[r2SCAN] CaYMg₁₇ (R3m, rhombohedral): net moment = 0.00 μB/atom
[r2SCAN] Zr₅CuGe₃ (P6₃/mcm, hexagonal): net moment = 0.00 μB/atom
[r2SCAN] Hf₅Te₃ (P6₃/mcm, hexagonal): net moment = 0.00 μB/atom
[r2SCAN] WTeS (P63mc): net moment = 0.00 μB/atom
[r2SCAN] VIr₃ (P6₃/mmc, hexagonal): net moment = 0.00 μB/atom
[r2SCAN+U] Mn₃In₃TiSbO₁₂ (P1, triclinic) (remark: the magnetic order is undecided): net moment = 0.00 μB/atom
[r2SCAN] Ba₃In₂WO₉ (P3̄m1, trigonal): net moment = 0.00 μB/atom
[r2SCAN+U] kotoite-type cobalt orthoborate (remark: the magnetic order is undecided): net moment = 0.27 μB/atom
[r2SCAN] Na₇La₈NS₁₄ (Cm, monoclinic): net moment = 0.00 μB/atom
[r2SCAN+rVV10] Tl2GaAlTe4 (I-42m): net moment = 0.00 μB/atom
[r2SCAN] Mg₁₁Zn₄InS₁₆ (I4̄2m, tetragonal): net moment = 0.00 μB/atom
[r2SCAN] CaYAlTiO₆ (P2₁, monoclinic): net moment = 0.00 μB/atom